Calculated properties

According to SevenNet-0 (machine-learned potential), BaCaRu$_2$O$_6$ (Imm2) has a lowest optical phonon frequency at Γ (imaginary shown as negative) of -75.78 1/cm. At the PBEsol level, Fe$_3$Si (Pm$\bar{3}$m) shows a lowest optical phonon frequency at Γ (imaginary shown as negative) of 212.3 1/cm. According to PBE, NiCuAl$_2$ (P4/mmm) ((001) in-plane biaxial strain of +4.5%) has a lowest optical phonon frequency at Γ (imaginary shown as negative) of 133.7 1/cm. At the SevenNet-0 (machine-learned potential) level, MgCoO$_2$ (P3m1) shows a lowest optical phonon frequency at Γ (imaginary shown as negative) of 116.7 1/cm. According to PET-OMat-S (machine-learned potential), HfWV$_2$Si$_4$ (Pm) has a lowest optical phonon frequency at Γ (imaginary shown as negative) of 124.3 1/cm. At the PBEsol level, CuPt-ordered InGaSb$_2$ ((0001) in-plane biaxial strain of -2%) shows a lowest optical phonon frequency at Γ (imaginary shown as negative) of 33.55 1/cm. According to PBE, rock salt ZrN ((001) in-plane biaxial strain of +3%) has a lowest optical phonon frequency at Γ (imaginary shown as negative) of 397.7 1/cm. According to LDA, Si$_2$GeSn (P$\bar{4}$m2) (-3% axial strain in the [001] direction) has a lowest optical phonon frequency at Γ (imaginary shown as negative) of 69.12 1/cm. At the PET-MAD-S 1.6 (machine-learned potential) level, t-Te ([0001] axis strained by +3.6%, remaining dimensions unchanged) shows a lowest optical phonon frequency at Γ (imaginary shown as negative) of 76.03 1/cm. At the LDA level, β-InSe (P63/mmc) (+1.6% biaxial strain in the (0001) plane) shows a lowest optical phonon frequency at Γ (imaginary shown as negative) of 17.97 1/cm. At the PET-OMAD-S (machine-learned potential) level, CaSnBi$_2$ (P4/mmm) shows a lowest optical phonon frequency at Γ (imaginary shown as negative) of 55.36 1/cm. According to PBEsol, NiSi2 (Fm-3m) (-1.5% uniaxial strain along [001]) has a lowest optical phonon frequency at Γ (imaginary shown as negative) of 309.0 1/cm. At the SevenNet-0 (machine-learned potential) level, Mg2InAl3O8 (Cm) shows a lowest optical phonon frequency at Γ (imaginary shown as negative) of 113.3 1/cm. According to GFN1-xTB (tight binding), Al$_2$PAs (P$\bar{4}$m2) ([100]–[001] shear strain: +1.8%) has a lowest optical phonon frequency at Γ (imaginary shown as negative) of 86.13 1/cm. At the PBEsol level, layered LiCoO2 (-1.5% biaxial strain in the (11-20) plane) shows a lowest optical phonon frequency at Γ (imaginary shown as negative) of 256.7 1/cm. At the MACE-MPA-0 (machine-learned potential) level, NbWV2O8 (Pmmm) shows a lowest optical phonon frequency at Γ (imaginary shown as negative) of -189.4 1/cm.